{"formula": "low-density amorphous InGaZnO4 (4.75 g/cm³)", "case": "In atom (neighbours O at 2.04, 2.13, 2.18, 2.29 and 2.34 Å; H at 1.97 Å; nearest metal Ga at 3.04 Å; 1.97 Å from the defect) at an O vacancy holding one H (charge 0; as H on metal; the missing O was bonded to 2 In and 1 Zn; nearest metals Zn at 1.7 Å, In at 2.3 Å, In at 2.4 Å, Ga at 3.2 Å and Ga at 3.7 Å)", "xc": "LAK on r2SCAN geometries", "remark": "a learned potential made the glass; this form is never the stable one in HSE06", "l = 0 component of the spin population in the atom's PAW augmentation sphere [electrons]": 0.010, "on-site p spin magnetisation within the PAW radius [electrons]": 0.012, "local d spin magnetization in the PAW sphere [electrons]": 0.005}
{"formula": "amorphous Ga-Zn oxide (Ga:Zn = 1:5)", "case": "O atom (neighbours Ga at 1.83 Å (which has 3 O), Zn at 1.99 Å (4 O), Zn at 2.06 Å (4 O), Zn at 2.11 Å (4 O); 3.25 Å from the defect) at an O vacancy (charge +1; the missing O was bonded to 1 Ga and 3 Zn; nearest metals Ga at 1.8 Å, Zn at 2.3 Å, Zn at 2.3 Å, Zn at 2.4 Å and Zn at 3.5 Å)", "xc": "HSE06 on r2SCAN geometries", "remark": "a learned potential made the glass; this form is never the stable one in HSE06", "l = 0 component of the spin population in the atom's PAW augmentation sphere [electrons]": 0.003, "on-site p spin magnetisation within the PAW radius [electrons]": 0.038}
{"formula": "a-InGaZnO (In:Ga:Zn = 1:1:2)", "case": "Zn atom (neighbours O at 1.88, 1.92 and 1.97 Å; nearest metal In at 3.00 Å; 2.42 Å from the defect) at an O vacancy (charge +1; the missing O was bonded to 1 In and 2 Zn; nearest metals Zn at 1.9 Å, In at 2.0 Å, Zn at 2.4 Å, Zn at 2.8 Å and In at 3.4 Å)", "xc": "HSE06 on r2SCAN geometries", "remark": "a learned potential made the glass; this form is never the stable one in HSE06", "l = 0 component of the spin population in the atom's PAW augmentation sphere [electrons]": 0.005, "on-site p spin magnetisation within the PAW radius [electrons]": 0.007, "local d spin magnetization in the PAW sphere [electrons]": 0.006}